DFT results

compound & system & method & remark & result \\
\hline
adsorbate-free Si(001)-2×1 with SB steps in the rebonded configuration & reaction AsH3(g) → AsH2* + H* (dissociative adsorption) at the two atoms of the upper terrace's last dimer (bare Si and bare Si), surface supercell of 4.73 nm² & transition-state theory on RPBE//r2SCAN+rVV10 & r2SCAN+rVV10 missed its lab check on barriers; the steps were kept buckled, though a level form with spins is lower in some methods & log10 of the reaction rate per free site in s⁻¹ from the gas at 1 Torr and 400 °C 1.0; log10 of the reaction rate per free site in s⁻¹ from the gas at 1 Torr and 600 °C 1.4; log10 of the reaction rate per free site in s⁻¹ from the gas at 1 Torr and 800 °C 1.7; log10 of the reaction rate per free site in s⁻¹ from the gas at 1 Torr and 1000 °C 1.9; log10 of the rate constant in s⁻¹ from the adsorbed state at 400 °C 9.4; log10 of the rate constant in s⁻¹ from the adsorbed state at 600 °C 10.2 \\
α-cristobalite SiO$_2$(101) with single silanols (one OH per surface Si) at 4.9 per nm² & reaction O-Ta(NMe2)4* + H2O → O-Ta(NMe2)3(OH)* + HNMe2 (co-reactant's ligand exchange; following O-H* + Ta(NMe2)5 → O-Ta(NMe2)4* + HNMe2; the grafted Ta is bonded to one O of the surface), surface supercell of 1.63 nm² & transition-state theory on ωB97M-V//r2SCAN+rVV10 & r2SCAN+rVV10 missed its lab check on barriers & log10 of the reaction rate per free site in s⁻¹ from the gas at 1 Torr and 200 °C 5.1; log10 of the reaction rate per free site in s⁻¹ from the gas at 1 Torr and 300 °C 4.5; log10 of the reaction rate per free site in s⁻¹ from the gas at 1 Torr and 400 °C 4.1; log10 of the rate constant in s⁻¹ from the adsorbed state at 100 °C 9.0; log10 of the rate constant in s⁻¹ from the adsorbed state at 200 °C 9.7; log10 of the rate constant in s⁻¹ from the adsorbed state at 300 °C 10.1 \\